At the PBE+D3(BJ) level, orthorhombic Pt3Ni2Ge2Si3 (Cmmm, #65) shows a longest distance from Si to its first shell of neighbours of 2.699 Å.

At the PBE level, monoclinic ordered Sn1.5Ge0.5SiN4 (Pm, #6) ((010)-plane biaxial strain: +0.8%) shows a longest distance from Si to its first shell of neighbours of 1.844 Å and a strain normal to the (010) plane of -0.355 %.

According to PBEsol, orthorhombic ordered Si0.5Sn0.5 (Imm2, #44) (+2% [100] uniaxial strain) has a longest distance from Si to its first shell of neighbours of 2.611 Å and a mean transverse strain of -0.457 %.

According to r²SCAN, monoclinic ordered NiSn0.75Si0.25 (Pm, #6) ((010)-plane biaxial strain: -1.5%) has a longest distance from Si to its first shell of neighbours of 2.471 Å and a strain normal to the (010) plane of 2.047 %.

At the PBEsol level, orthorhombic ordered MgCuSi0.5Ge0.5O4 (Imm2, #44) ((100)-plane biaxial strain: +3.6%) shows a longest distance from Si to its first shell of neighbours of 1.687 Å and a strain normal to the (100) plane of -2.701 %.

According to r²SCAN, orthorhombic ZnSiN2 (Pna21, #33) ((001)-plane biaxial strain: -0.5%) has a longest distance from Si to its first shell of neighbours of 1.746 Å and a strain normal to the (001) plane of 0.223 %.

According to PBE, Li6SiMoO8 (Pm) (+1.5% biaxial strain in the (001) plane) has a longest distance from Si to its first shell of neighbours of 1.671 Å and a strain normal to the (001) plane of -0.930 %.

At the PBE level, LaNiHgSi (Cmmm) (+1% biaxial strain in the (001) plane) shows a longest distance from Si to its first shell of neighbours of 2.511 Å and a strain normal to the (001) plane of -1.026 %.